cubic hafnium(IV) oxide [Fm-3m] (at a pressure of 6 GPa) was studied in WC, where its directional harmonic mean hole mass ⟨1/m_h*⟩⁻¹ equals 0.717 m0.
A nanosheet of NbWReS6 (under an in-plane biaxial strain of +1.2%) was studied in r²SCAN, where its directional harmonic mean hole mass ⟨1/m_h*⟩⁻¹ equals 3.516 m0, its strain energy equals 4.355 meV per atom and its average in-plane stress (tensile positive) equals 2.030 N/m.
KScZr2O6 [Amm2] was studied in GGA-PBE, where its directional harmonic mean hole mass ⟨1/m_h*⟩⁻¹ equals 1.869 m0.
herzenbergite (stannous sulfide) was studied in r2SCAN+rVV10, where its directional harmonic mean hole mass ⟨1/m_h*⟩⁻¹ equals 0.646 m0. Measurements on SnS (Pnma) find a hole mass of 0.95 m_e (orthorhombic, density-of-states).
Within GGA-PBE, Li2TaSbO6 [P4/m] (remark: doubtful) is found to have a directional harmonic mean hole mass ⟨1/m_h*⟩⁻¹ of 1.615 m0.
ScCu2AlO4 [P-3m1] was studied in WC (remark: doubtful), where its directional harmonic mean hole mass ⟨1/m_h*⟩⁻¹ equals 1.607 m0.
Within GGA-PBEsol, Mg2SSe [Cm] is found to have a directional harmonic mean hole mass ⟨1/m_h*⟩⁻¹ of 0.679 m0.
Sr3HfZr2O9 [P4/mmm] (-1% uniaxial strain along [001]) was studied in GGA-PBEsol (remark: doubtful), where its directional harmonic mean hole mass ⟨1/m_h*⟩⁻¹ equals 1.221 m0.